First-principles data

Experiment gives B2O3 (amorphous) a bulk modulus of 12.1 GPa (293 K) and a Young's modulus of 17 GPa. Experiment gives B2O3 (amorphous, glass) a shear modulus of 6.55 GPa (298 K).
Q: What does r2SCAN give for boric oxide (R3, no. 146)?
A: The bulk modulus is 5 GPa, the G is 2 GPa and the modulus of elasticity is 5 GPa.

Task: estimate the r2SCAN+rVV10 result for EuBi2O4Cl (P4/mmm, no. 123).
Answer: bulk modulus 80 GPa, G 41 GPa and modulus of elasticity 106 GPa

Q: What does r2SCAN give for BaZn2In2N4 (C2/m)?
A: The bulk modulus is 117 GPa, the G is 52 GPa and the modulus of elasticity is 137 GPa.

Task: estimate the r2SCAN result for gadolinium copper oxide (I4/mmm, no. 139).
Answer: bulk modulus 157 GPa, G 69 GPa and modulus of elasticity 181 GPa

Q: What does r2SCAN+rVV10 give for ordered Sr0.5Ca0.5Cu2S2 (P-3m1, no. 164)?
A: The bulk modulus is 84 GPa, the G is 34 GPa and the modulus of elasticity is 90 GPa.

Q: What does r2SCAN give for silver tetrafluoroaurate (I4/mcm, no. 140)?
A: The bulk modulus is 52 GPa, the G is 15 GPa and the modulus of elasticity is 42 GPa.

Task: estimate the r2SCAN result for KBiF4 (P21, no. 4).
Answer: bulk modulus 31 GPa, G 16 GPa and modulus of elasticity 40 GPa

Task: estimate the r2SCAN+rVV10 result for La3SnS3 (C2).
Answer: bulk modulus 67 GPa, G 32 GPa and modulus of elasticity 83 GPa

Q: What does r2SCAN give for Cs2AsF5 (I4mm)?
A: The bulk modulus is 17 GPa, the G is 7 GPa and the modulus of elasticity is 18 GPa.

Task: estimate the PBEsol result for IrOs2O6 (P42/mnm, no. 136).
Answer: bulk modulus 305 GPa, G 100 GPa and modulus of elasticity 269 GPa

Task: estimate the r2SCAN result for Li5Cu3Re8O32 (P3, no. 143).
Answer: bulk modulus 6 GPa, G 2 GPa and modulus of elasticity 4 GPa

Task: estimate the r2SCAN+U result for Bi4NiCoO8 (P4/n, no. 85).
Answer: bulk modulus 60 GPa, G 30 GPa and modulus of elasticity 77 GPa